Simulation summary

Crystal & Symmetry & Case & Method & Result \\
\hline
orthorhombic Pb2ZnS3 & Cmcm, orthorhombic & on the lattice of Pb2CdS3 & HSE06 & mean distance to the nearest neighbour 2.560 Å; mean distance from the Zn site to its 6 nearest neighbours 2.752 Å \\
trigonal AgAuIn2 & P-3m1, trigonal & on the lattice of PdAuIn2 & r2SCAN & mean distance to the nearest neighbour 2.766 Å; mean distance from the Ag site to its 8 nearest neighbours 2.796 Å \\